Computed values

3C-SiC in F-43m, V on Si's site, charge +1, no free-carrier scattering, 1e20 defects/cm³
functional: r2SCAN + T-matrix and Boltzmann transport
remark: this method missed its lab check on dopants that give free carriers; the defect's scattering is probably a little low; may not be converged in the phonon mesh
LTC at 300 K with a 20 nm boundary MFP: 30.8 W/(m·K)
LTC at 300 K with a 100 nm boundary MFP: 70.6 W/(m·K)
LTC at 300 K with a 1000 nm boundary MFP: 136 W/(m·K)

indium gallium zinc oxide in R3m, Fe substitutional on Ga, ordered configuration, +1 charge state, 4 unpaired spins, carrier scattering excluded, defect density 1e20 cm⁻³
functional: r2SCAN + T-matrix and Boltzmann transport
remark: this method missed its lab check on dopants that give free carriers; the defect's scattering is probably a little low; leaves out scattering by the defect's spin or reorientation; the change in the bonds probably reaches beyond the atoms calculated; the real, disordered material conducts heat much less well
κ<sub>lat</sub> perpendicular to c at 300 K: 26.2 W/(m·K)
lattice thermal conductivity along the c axis at 300 K: 19.3 W/(m·K)